DFT results

According to r2SCAN, the IrNi<sub>3</sub>(110) surface (No. 123) (11.0-Å-thick slab) has a surface energy of 2.56 J/m².

At the HSE06 level, the PdNi<sub>2</sub>Sn<sub>4</sub>(0001) surface (No. 166) (8.9-Å-thick slab) (remark: doubtful: it includes the strain energy of another functional's geometry) shows a surface energy of 0.96 J/m².

At the MEAM (force field) level, the Co<sub>4</sub>Ni(001) surface (No. 71) (18.3-Å-thick slab) shows a surface energy of 1.91 J/m².

At the PET-OMat-S (machine-learned potential) level, the Fe<sub>2</sub>Pd<sub>6</sub>Cu(100) surface (No. 69) (7.8-Å-thick slab) shows a surface energy of 1.61 J/m².

According to PBEsol, the InAl<sub>4</sub>P<sub>2</sub>As<sub>3</sub>(100) surface (No. 44) (6.0-Å-thick slab) has a surface energy of 0.86 J/m².

According to PET-OMAD-S (machine-learned potential), the La<sub>2</sub>Pd<sub>2</sub>SiAs(11-20) surface (No. 187) (6.4-Å-thick slab) has a surface energy of 1.18 J/m².

According to WC, the TiNi<sub>2</sub>Sn(110) surface (No. 225) (6.4-Å-thick slab) (remark: doubtful: it includes the strain energy of another functional's geometry) has a surface energy of 1.87 J/m².

According to MS-PBEl, the In<sub>6</sub>PSb<sub>5</sub>(100) surface (No. 5) (6.8-Å-thick slab) (remark: doubtful: it includes the strain energy of another functional's geometry) has a surface energy of 0.40 J/m².